First-principles data

## clean Ge(001)-2×1, neutral Te atom on Ge's site, 1.28 nm² cell
RPBE//r2SCAN+rVV10 results
remark: r2SCAN+rVV10 missed its lab check; its electronic state is in doubt; may include the trapping of the dopant's carrier
E(layer 3, between dimer rows) − E(layer 9): -0.69 eV

## Br-terminated Si(001)-(2×1), neutral N atom on Si's site, surface supercell of 2.36 nm²
rev-vdW-DF2//r2SCAN+rVV10 results
remark: r2SCAN+rVV10 missed its lab check; includes a rearrangement of the surface
E(layer 3, between dimer rows) − E(layer 9): 0.17 eV
ΔE_seg (L9 → L3, sub-dimer-row site), <0 favourable: -0.39 eV
fourth-layer segregation energy between the dimer rows, referenced to the ninth layer, negative if favourable: 0.17 eV
segregation energy from the ninth to the fourth atomic layer (under a dimer row), negative if favourable: -0.28 eV
energy of the atom in the sixth layer relative to the ninth layer: 0.00 eV